GGA-PBEsol predicts that interstitial C at the metastable form of the coincidence interface of Si-terminated NiSi2(111) with N-terminated TiN(111) (solute coverage 1 atom per 0.88 nm², 7:12 coincidence cell, 10.9° rotation, TiN strained -2.8% and -2.8%) (remark: the same calculation in r2SCAN missed its lab check; an idealized interface, with no sites tried inside the TiN; the clean interface may be only metastable; the conductor would break within itself first; the fracture surfaces are metastable) has a Rice-Wang change in the work of separation per solute atom (negative if embrittling) (solute on the NiSi2 fracture surface) of 0.58 eV. RPBE predicts that Ti substituting for Cu at the (112)[1-10] symmetric tilt grain boundary in θ-CuAl2 (one solute atom per 0.83 nm²) (remark: not checked against measurements; the fracture surfaces are metastable) has a Rice-Wang change in the work of separation per solute atom (negative if embrittling) (solute left where the cleavage finds it) of 0.64 eV. GGA-PBEsol predicts that interstitial F at the coincidence interface of Si-terminated CoSi2(111) with Ti(0001) (one solute atom per 0.86 nm², matched at 7:12 surface cells, rotated by 10.9°, Ti strained by -2.2% and -2.2%) (remark: the same calculation in r2SCAN missed its lab check; an idealized interface, with no sites tried inside the Ti; the partner has distorted; the fracture surfaces are metastable; the interface was relaxed in a higher electronic state; the conductor would break within itself first) has a Rice-Wang change in the work of separation per solute atom (negative if embrittling) (solute on the CoSi2 fracture surface) of 0.05 eV. GGA-PBEsol predicts that Cl_Si substitutional defect at the coincidence-site interface of tetragonal-phase MoSi2(110) and N-terminated TiN(111) (solute coverage 1 atom per 0.71 nm², 4:9 coincidence cell, 0.1° rotation, TiN strained 0.9% and 0.6%) (remark: the same calculation in r2SCAN missed its lab check; an idealized interface, with no sites tried inside the TiN; the fracture surfaces are metastable) has a Rice-Wang change in the work of separation per solute atom (negative if embrittling) (solute on the MoSi2 fracture surface) of -3.11 eV. r²SCAN predicts that Al on the Si site at the (112)[1-10] symmetric tilt grain boundary in C11b MoSi2 (areal solute density 1/0.82 nm⁻²) (remark: not checked against measurements) has a Rice-Wang change in the work of separation per solute atom (negative if embrittling) (solute at its most stable site on either fracture surface) of 0.28 eV, a change in the work of separation per area (solute at its most stable site on either fracture surface) of 0.05 J/m² and a free-surface segregation energy from a substitutional site in bulk MoSi2 (negative if bound) (solute at its most stable site on either fracture surface) of 0.17 eV. GGA-PBEsol gives substitutional Co on the Al site at the Σ3 (111)[1-10] symmetric tilt grain boundary of CsCl-type RhAl (areal solute density 1/0.61 nm⁻²) (remark: not checked against measurements; the fracture surfaces are metastable) a Rice-Wang change in the work of separation per solute atom (negative if embrittling) (solute left where the cleavage finds it) of 0.62 eV. GGA-PBEsol gives aluminum at the coincidence-lattice interface of molybdenum (110) with the nitrogen-terminated (111) face of TiN (solute coverage 1 atom per 0.98 nm², 14:13 coincidence cell, 0.8° rotation, TiN strained 0.2% and -2.7%) (remark: the same calculation in r2SCAN missed its lab check; an idealized interface, with no sites tried inside the TiN; the fracture surfaces are metastable) a Rice-Wang change in the work of separation per solute atom (negative if embrittling) (solute on the TiN fracture surface) of -2.00 eV. GGA-PBEsol predicts that C (interstitial) at the Al3Sc/TiN coincidence interface ((111)∥(111), Ti-terminated TiN) (solute coverage 1 atom per 0.87 nm², 1:4 coincidence cell, 0° rotation, TiN strained -3.4% and -3.4%) (remark: the same calculation in r2SCAN missed its lab check; an idealized interface, with no sites tried inside the TiN; the conductor would break within itself first) has a Rice-Wang change in the work of separation per solute atom (negative if embrittling) (solute on the Al3Sc fracture surface) of 0.09 eV. RPBE predicts that H at the bcc Mo Σ19 (116)[1-10] symmetric tilt boundary (areal solute density 1/0.61 nm⁻²) (remark: only its sign in r2SCAN was checked against measurements) has a Rice-Wang change in the work of separation per solute atom (negative if embrittling) (solute left where the cleavage finds it) of -0.32 eV. GGA-PBEsol predicts that S substituting for Co at the coincidence interface of B20 CoSi(001) with Ru(0001) (solute coverage 1 atom per 0.96 nm², 5:15 coincidence cell, 11.6° rotation, Ru strained 2.5% and -1.4%) (remark: the same calculation in r2SCAN missed its lab check; an idealized interface, with no sites tried inside the Ru; the interface was relaxed in a higher electronic state; the conductor would break within itself first) has a Rice-Wang change in the work of separation per solute atom (negative if embrittling) (solute on the CoSi fracture surface) of -1.62 eV. GGA-PBEsol gives carbon at the coincidence-lattice interface of copper (111) with the nitrogen-terminated (111) face of TiN (solute coverage 1 atom per 0.66 nm², 4:3 coincidence cell, 30° rotation, TiN strained -2.4% and -2.4%) (remark: the same calculation in r2SCAN missed its lab check; an idealized interface, with no sites tried inside the TiN) a Rice-Wang change in the work of separation per solute atom (negative if embrittling) (solute on the Cu fracture surface) of -0.12 eV. RPBE+D4 predicts that S substituting for Al at the coincidence interface of Al-terminated θ-CuAl2(001) with two sheets of graphene (solute coverage of one atom per 1.08 nm², surface unit cells matched 3:20, relative rotation 15°, 3.5% and -0.4% strain on graphene) (remark: the same calculation in r2SCAN missed its lab check; an idealized interface, with no sites tried inside the graphene) has a Rice-Wang change in the work of separation per solute atom (negative if embrittling) (solute on the CuAl2 fracture surface) of -0.27 eV. GGA-PBEsol gives interstitially dissolved O at the [1-10] symmetric tilt Σ3 (111) grain boundary in CsCl-type RuAl (areal solute density 1/0.62 nm⁻²) (remark: not checked against measurements; the fracture surfaces are metastable) a Rice-Wang change in the work of separation per solute atom (negative if embrittling) (solute left where the cleavage finds it) of -1.43 eV. RPBE predicts that C at the coincidence interface of Rh(111) with Ta-terminated WC-type TaN(0001) (one solute atom per 1.00 nm², matched at 16:13 surface cells, rotated by 13.9°, TaN strained by 1.5% and 1.5%) (remark: the same calculation in r2SCAN missed its lab check; an idealized interface, with no sites tried inside the TaN; the conductor would break within itself first) has a Rice-Wang change in the work of separation per solute atom (negative if embrittling) (solute on the TaN fracture surface) of -0.81 eV. RPBE predicts that fcc Ir symmetric tilt Σ5 (310)/[001] GB with B solute (areal solute density 1/0.94 nm⁻²) (remark: only its sign in r2SCAN was checked against measurements) has a Rice-Wang change in the work of separation per solute atom (negative if embrittling) (solute at its most stable site on either fracture surface) of -0.44 eV. r²SCAN gives interfacial W at coincident Ru(0001)/TaN(0001) (WC type, Ta-terminated) (solute coverage 1 atom per 1.01 nm², 16:13 coincidence cell, 13.9° rotation, TaN strained 2.2% and 2.2%) (remark: this method missed its lab check; an idealized interface, with no sites tried inside the TaN; the host has moments that may be an artifact; the conductor would break within itself first) a Rice-Wang change in the work of separation per solute atom (negative if embrittling) (solute on the TaN fracture surface) of 1.80 eV and a change in the work of separation per area (solute on the TaN fracture surface) of 0.28 J/m². r²SCAN predicts that interstitial H at the Si-terminated CoSi2(111)–Ta-terminated WC-type TaN(0001) coincidence boundary (solute coverage 1 atom per 0.86 nm², 7:12 coincidence cell, 10.9° rotation, TaN strained -2.2% and -2.2%) (remark: this method missed its lab check; an idealized interface, with no sites tried inside the TaN; the conductor would break within itself first) has a Rice-Wang change in the work of separation per solute atom (negative if embrittling) (solute on the CoSi2 fracture surface) of -0.18 eV and a change in the work of separation per area (solute on the CoSi2 fracture surface) of -0.03 J/m². RPBE gives interstitial H at the coincidence interface of tetragonal MoSi2(110) with Ru(0001) (solute coverage 1 atom per 1.24 nm², 7:19 coincidence cell, 4.2° rotation, Ru strained 1.6% and 1.3%) (remark: the same calculation in r2SCAN missed its lab check; an idealized interface, with no sites tried inside the Ru; the conductor would break within itself first) a Rice-Wang change in the work of separation per solute atom (negative if embrittling) (solute on the Ru fracture surface) of -0.81 eV. RPBE gives the Co atom at the [1-210]-axis symmetric tilt grain boundary on the (10-13) plane of hcp Ru (areal solute density 1/0.67 nm⁻²) (remark: only its sign in r2SCAN was checked against measurements) a Rice-Wang change in the work of separation per solute atom (negative if embrittling) (solute left where the cleavage finds it) of -0.19 eV. RPBE predicts that sulfur at the coincidence interface of rhodium (111) with silicon-terminated 3C-SiC(111) (solute coverage 1 atom per 0.75 nm², 4:3 coincidence cell, 30° rotation, SiC strained 0.7% and 0.7%) (remark: the same calculation in r2SCAN missed its lab check; an idealized interface, with no sites tried inside the SiC; the conductor would break within itself first) has a Rice-Wang change in the work of separation per solute atom (negative if embrittling) (solute on the Rh fracture surface) of -2.69 eV. GGA-PBEsol predicts that C at the Cu(111)/Ta-terminated rock-salt TaN(111) coincidence interface (solute coverage 1 atom per 0.72 nm², 13:9 coincidence cell, 13.9° rotation, TaN strained -2.3% and -2.3%) (remark: the same calculation in r2SCAN missed its lab check; an idealized interface, with no sites tried inside the TaN; the partner has distorted; the conductor would break within itself first) has a Rice-Wang change in the work of separation per solute atom (negative if embrittling) (solute on the TaN fracture surface) of -1.10 eV. RPBE+D4 gives interstitial H at the coincidence interface of Al3Sc(111) with two sheets of graphene (solute coverage of one atom per 0.87 nm², surface unit cells matched 3:16, relative rotation 30°, 1.8% and 1.8% strain on graphene) (remark: the same calculation in r2SCAN missed its lab check; an idealized interface, with no sites tried inside the graphene) a Rice-Wang change in the work of separation per solute atom (negative if embrittling) (solute on the graphene fracture surface) of 1.98 eV. r²SCAN gives Ti at the coincidence interface of Ru(0001) with Al-terminated α-Al2O3(0001) (solute coverage 1 atom per 0.76 nm², 3:1 coincidence cell, 30° rotation, Al2O3 strained -1.6% and -1.6%) (remark: this method missed its lab check; an idealized interface, with no sites tried inside the Al2O3; the cell's two interfaces act on each other across the thin layer) a Rice-Wang change in the work of separation per solute atom (negative if embrittling) (solute on the Ru fracture surface) of 0.17 eV and a change in the work of separation per area (solute on the Ru fracture surface) of 0.04 J/m². r²SCAN gives O in the symmetric tilt Σ3(112)/[1-10] GB of fcc Cu (areal solute density 1/0.63 nm⁻²) (remark: only its sign was checked against measurements) a Rice-Wang change in the work of separation per solute atom (negative if embrittling) (solute left where the cleavage finds it) of -1.21 eV and a change in the work of separation per area (solute left where the cleavage finds it) of -0.31 J/m². RPBE predicts that F at the coincidence interface of Ir(111) with TiN(001) (one solute atom per 1.02 nm², matched at 16:11 surface cells, rotated by 4.3°, TiN strained by 3.6% and 0.3%) (remark: the same calculation in r2SCAN missed its lab check; an idealized interface, with no sites tried inside the TiN) has a Rice-Wang change in the work of separation per solute atom (negative if embrittling) (solute on the TiN fracture surface) of -3.56 eV. r²SCAN gives As_Si at the (211) twin boundary in C11b WSi2 (areal solute density 1/0.85 nm⁻²) (remark: not checked against measurements) a Rice-Wang change in the work of separation per solute atom (negative if embrittling) (solute at its most stable site on either fracture surface) of -1.44 eV, a change in the work of separation per area (solute at its most stable site on either fracture surface) of -0.27 J/m² and a free-surface segregation energy from a substitutional site in bulk WSi2 (negative if bound) (solute at its most stable site on either fracture surface) of -2.09 eV. r²SCAN predicts that gallium impurity at the CSL Σ9 (221)[1-10] symmetric tilt boundary in fcc aluminum (areal solute density 1/0.96 nm⁻²) (remark: only its sign was checked against measurements) has a Rice-Wang change in the work of separation per solute atom (negative if embrittling) (solute at its most stable site on either fracture surface) of -0.20 eV and a change in the work of separation per area (solute at its most stable site on either fracture surface) of -0.03 J/m². GGA-PBEsol predicts that S substituting for Al at the metastable form of the coincidence interface of Al3Sc(111) with N-terminated wurtzite AlN(000-1) (one solute atom per 1.16 nm², matched at 4:13 surface cells, rotated by 13.9°, AlN strained by 3.2% and 3.2%) (remark: the same calculation in r2SCAN missed its lab check; an idealized interface, with no sites tried inside the AlN; the clean interface may be only metastable; the fracture surfaces are metastable; the conductor would break within itself first) has a Rice-Wang change in the work of separation per solute atom (negative if embrittling) (solute on the Al3Sc fracture surface) of -1.02 eV. RPBE gives F at the coherent interface of W(001) with TiN(001) (one solute atom per 0.80 nm², matched at 1:1 surface cells, rotated by 0°, TiN strained by 5.9% and 5.9%) (remark: the same calculation in r2SCAN missed its lab check; an idealized interface, with no sites tried inside the TiN; a lower, rearranged form isn't counted) a Rice-Wang change in the work of separation per solute atom (negative if embrittling) (solute on the W fracture surface) of -4.94 eV. r²SCAN predicts that B on a Si site at the Σ5 (310)[001] symmetric tilt grain boundary of CaF2-type NiSi2 (areal solute density 1/0.92 nm⁻²) (remark: not checked against measurements; the fracture surfaces are metastable; the cut leaves faces that lie above the crystal's plain ones) has a Rice-Wang change in the work of separation per solute atom (negative if embrittling) (solute left where the cleavage finds it) of 0.41 eV, a change in the work of separation per area (solute left where the cleavage finds it) of 0.07 J/m² and a free-surface segregation energy from a substitutional site in bulk NiSi2 (negative if bound) (solute left where the cleavage finds it) of -0.57 eV. GGA-PBEsol gives Cl substituting for Mo at the coincidence interface of tetragonal MoSi2(110) with Ta-terminated WC-type TaN(0001) (one solute atom per 0.71 nm², matched at 4:9 surface cells, rotated by 0.1°, TaN strained by 2.8% and 2.5%) (remark: the same calculation in r2SCAN missed its lab check; an idealized interface, with no sites tried inside the TaN; the conductor would break within itself first) a Rice-Wang change in the work of separation per solute atom (negative if embrittling) (solute on the MoSi2 fracture surface) of -3.43 eV. GGA-PBEsol gives substitutional Si at the Al site of the Σ5 (210)[001] symmetric tilt grain boundary in CsCl-type NiAl (areal solute density 1/0.73 nm⁻²) (remark: not checked against measurements) a Rice-Wang change in the work of separation per solute atom (negative if embrittling) (solute at its most stable site on either fracture surface) of -0.15 eV.